Calculated properties

3C-SiC (F-43m), Pt on C's site, charge +2, no free-carrier scattering, 1e20 defects/cm³ by PBEsol (partly with r2SCAN force constants) + T-matrix and Boltzmann transport (remark: the same calculation in r2SCAN missed its lab check on dopants that give free carriers; the defect's scattering is probably a little low; from a small supercell, whose images affect the defect strongly) -> ⟨τph-def⁻¹⟩ at 2 THz (IFC perturbation only) 0.14 ns⁻¹, ⟨τph-def⁻¹⟩ at 3 THz (IFC perturbation only) 0.86 ns⁻¹, ⟨τph-def⁻¹⟩ at 4 THz (IFC perturbation only) 4.6 ns⁻¹, ⟨τph-def⁻¹⟩ at 6 THz (IFC perturbation only) 150 ns⁻¹, ⟨τph-def⁻¹⟩ at 8 THz (IFC perturbation only) 110 ns⁻¹, ⟨τph-def⁻¹⟩ at 12 THz (IFC perturbation only) 81 ns⁻¹
wurtzite zinc oxide, Li interstitial, charge state +1, free-carrier scattering neglected, defect concentration 1 × 10²⁰ cm⁻³ by r2SCAN + T-matrix and Boltzmann transport (remark: this method missed its lab check on dopants that give free carriers; the defect's scattering is probably a little low; the longest shear waves are probably too slow) -> ⟨τph-def⁻¹⟩ at 0.5 THz (IFC perturbation only) 0.016 ns⁻¹, ⟨τph-def⁻¹⟩ at 1 THz (IFC perturbation only) 0.25 ns⁻¹
MgO (magnesium oxide) (No. 225), H dopant on an O site, charge state +1, free-carrier scattering neglected, defect concentration 1 × 10²⁰ cm⁻³ by PBEsol (partly with r2SCAN force constants) + T-matrix and Boltzmann transport (remark: the same calculation in r2SCAN missed its lab check on dopants that give free carriers; the defect's scattering is probably a little low) -> ⟨τph-def⁻¹⟩ at 2 THz (IFC perturbation only) 0.37 ns⁻¹, ⟨τph-def⁻¹⟩ at 3 THz (IFC perturbation only) 1.8 ns⁻¹, ⟨τph-def⁻¹⟩ at 4 THz (IFC perturbation only) 4.8 ns⁻¹, ⟨τph-def⁻¹⟩ at 6 THz (IFC perturbation only) 69 ns⁻¹, ⟨τph-def⁻¹⟩ at 8 THz (IFC perturbation only) 49 ns⁻¹, ⟨τph-def⁻¹⟩ at 12 THz (IFC perturbation only) 100 ns⁻¹
silicon-I, Al interstitial, charge state +1, free-carrier scattering neglected, defect concentration 1 × 10²⁰ cm⁻³ by HSE06 (partly with r2SCAN force constants) + T-matrix and Boltzmann transport (remark: the same calculation in r2SCAN missed its lab check on dopants that give free carriers; from a small supercell, whose images affect the defect strongly) -> ⟨τph-def⁻¹⟩ at 1 THz (IFC perturbation only) 0.015 ns⁻¹, ⟨τph-def⁻¹⟩ at 1.5 THz (IFC perturbation only) 0.082 ns⁻¹, ⟨τph-def⁻¹⟩ at 2 THz (IFC perturbation only) 0.31 ns⁻¹, ⟨τph-def⁻¹⟩ at 3 THz (IFC perturbation only) 4.1 ns⁻¹, ⟨τph-def⁻¹⟩ at 4 THz (IFC perturbation only) 37 ns⁻¹, ⟨τph-def⁻¹⟩ at 6 THz (IFC perturbation only) 47 ns⁻¹
zinc-blende BP (F-43m), Y on B's site, neutral, Y relaxed off the site, 1e20 defects/cm³ by HSE06 (partly with r2SCAN force constants) + T-matrix and Boltzmann transport (remark: the same calculation in r2SCAN missed its lab check; from a small supercell, whose images affect the defect strongly) -> ⟨τph-def⁻¹⟩ at 1.5 THz (IFC perturbation only) 0.24 ns⁻¹, ⟨τph-def⁻¹⟩ at 2 THz (IFC perturbation only) 0.85 ns⁻¹, ⟨τph-def⁻¹⟩ at 3 THz (IFC perturbation only) 24 ns⁻¹, ⟨τph-def⁻¹⟩ at 4 THz (IFC perturbation only) 35 ns⁻¹, ⟨τph-def⁻¹⟩ at 6 THz (IFC perturbation only) 130 ns⁻¹, ⟨τph-def⁻¹⟩ at 8 THz (IFC perturbation only) 150 ns⁻¹
c-boron nitride, C dopant on a B site, neutral charge state, 1 unpaired electron, defect concentration 1 × 10²⁰ cm⁻³ by r2SCAN + T-matrix and Boltzmann transport (remark: this method missed its lab check; leaves out scattering by the defect's spin or reorientation) -> ⟨τph-def⁻¹⟩ at 3 THz (IFC perturbation only) 0.040 ns⁻¹, ⟨τph-def⁻¹⟩ at 4 THz (IFC perturbation only) 0.13 ns⁻¹, ⟨τph-def⁻¹⟩ at 6 THz (IFC perturbation only) 0.74 ns⁻¹, ⟨τph-def⁻¹⟩ at 8 THz (IFC perturbation only) 2.9 ns⁻¹, ⟨τph-def⁻¹⟩ at 12 THz (IFC perturbation only) 26 ns⁻¹, ⟨τph-def⁻¹⟩ at 16 THz (IFC perturbation only) 63 ns⁻¹
monoclinic gallium oxide, Ta dopant on a Ga site, octahedral Ga site, +2 charge state, free-carrier scattering neglected, defect concentration 1×10²⁰ cm⁻³ by PBEsol (partly with r2SCAN force constants) + T-matrix and Boltzmann transport (remark: the same calculation in r2SCAN missed its lab check on dopants that give free carriers; the defect's scattering is probably a little low) -> ⟨τph-def⁻¹⟩ at 1.5 THz (IFC perturbation only) 3.6 ns⁻¹, ⟨τph-def⁻¹⟩ at 2 THz (IFC perturbation only) 20 ns⁻¹, ⟨τph-def⁻¹⟩ at 3 THz (IFC perturbation only) 120 ns⁻¹, ⟨τph-def⁻¹⟩ at 4 THz (IFC perturbation only) 86 ns⁻¹, ⟨τph-def⁻¹⟩ at 6 THz (IFC perturbation only) 75 ns⁻¹
zinc-blende aluminum arsenide, Se dopant on an As site, charge state +1, free-carrier scattering neglected, defect concentration 1 × 10²⁰ cm⁻³ by r2SCAN + T-matrix and Boltzmann transport (remark: this method missed its lab check on dopants that give free carriers; the defect's scattering is probably a little low; the change in the bonds probably reaches beyond the atoms calculated) -> ⟨τph-def⁻¹⟩ at 0.5 THz (IFC perturbation only) 0.00057 ns⁻¹, ⟨τph-def⁻¹⟩ at 1 THz (IFC perturbation only) 0.011 ns⁻¹, ⟨τph-def⁻¹⟩ at 1.5 THz (IFC perturbation only) 0.070 ns⁻¹, ⟨τph-def⁻¹⟩ at 2 THz (IFC perturbation only) 0.42 ns⁻¹, ⟨τph-def⁻¹⟩ at 3 THz (IFC perturbation only) 4.4 ns⁻¹, ⟨τph-def⁻¹⟩ at 4 THz (IFC perturbation only) 2.7 ns⁻¹